Calculated properties

crystal & space group & method & result \\
\hline
Ru4GaGe3 & Im-3m & r2SCAN+rVV10 & bulk modulus 242 GPa \\
AlSi4C4N & Cmc2_1 & r2SCAN & shear modulus 183 GPa; Young's modulus 432 GPa \\